r2SCAN with HSE06 band edges gives the point defect Ce_Ga in zinc-blende gallium monoarsenide an emission width at 300 K (electron capture at charge +1) of 0.27 eV.

DFT (r2SCAN) gives the neutral point defect V_Sn in SrSn₃ [R-3m, no. 166] (18h site at (0.16, 0.84, 0.05), Sn-rich conditions) a unrelaxed formation energy of 0.53 eV.

DFT (r2SCAN) predicts that a small hole polaron in AgMgInF₆ [P4₂nm, no. 102] has a trapping energy of 1.30 eV, a level above valence band of 2.70 eV, a distortion energy of 1.40 eV and a hopping barrier of 0.46 eV.

DFT (r2SCAN) gives the (107) surface of Ce3Rh4Si4 [Immm] (ending in Rh over Rh and Si) a work function of 3.67 eV.

DFT (r2SCAN) predicts that the (10-11) surface of CaCu5-type YCu5 [P6/mmm] (ending in Cu over Cu and Cu) has a work function of 4.26 eV.

r2SCAN+rVV10 gives the (100) surface plane of RhBi₃ [Pnma, no. 62] (terminated by Bi over Bi, RhBi and Bi) a tensile surface stress averaged over directions of 1.1 N/m.

DFT (r2SCAN) gives the (010) surface of La8Nb7O22 [Ccc2] (ending in NbO2 over La2O2) a tensile surface stress averaged over directions of 0.0 N/m.

DFT (r2SCAN) predicts that the (110) surface plane of monoclinic Y₄Al₂O₉ (terminated by O (out of 3 O) over Y, 2 O (out of 3 O) and O) has a surface energy of 1.28 J/m2.

CCSD(T) embedded in RPA+ gives S hopping between interstitial positions in zinc-blende gallium(III) antimonide (net charge 0) (remark: The final single points moved r2SCAN's barrier by -0.23 eV, so it depends on the k-points, or on which electronic state a run finds) a migration barrier (in all three dimensions) of 0.78 eV.

DFT (r2SCAN) gives the (101) surface plane of LaRh₂Sn₄ [Pnma, no. 62] (terminated by Rh over Sn, half a layer of Sn, half a layer of Sn, Sn, Rh, Rh and Rh) a tensile surface stress averaged over directions of 1.0 N/m.

DFT (r2SCAN) gives a small hole polaron in ordered In₀.₁₂₅Ga₀.₈₇₅As [F-43m, no. 216] (remark: no self-trapped carrier was found) a trapping energy of 0.00 eV.

DFT (r2SCAN) predicts that the (110) surface plane of Ca₂TiO₄ [Pnma, no. 62] (terminated by 2 O over TiO, from the bulk band edges) has an ionization energy of 7.11 eV.

DFT (r2SCAN) predicts that the (20-1) surface plane of Ca₃Ag₄In₂ [C2/m, no. 12] (terminated by half a layer of Ca over In) has a surface energy of 0.94 J/m2.

DFT (r2SCAN) gives the (001) surface plane of MnAl₄ [Cm, no. 8] (terminated by 2 Al over Al and, on the other side, terminated by 2 Al over 2 Al and Mn) a mean surface energy of 1.46 J/m² and a mean tensile surface stress averaged over directions of 1.2 N/m.

r2SCAN with HSE06 band edges predicts that Ba vacancy in BaHfSi3O9 [P-6c2] (remark: further charges may be stable) has a unpaired electrons (charge -1) of 1 and a unpaired electrons (charge -2) of 0.00.

r2SCAN with HSE06 band edges gives the point defect P_Si in tetragonal silicon(IV) sulfide a unpaired electrons (charge +1) of 0.00, a unpaired electrons (charge 0) of 1 and a unpaired electrons (charge -1) of 0.00.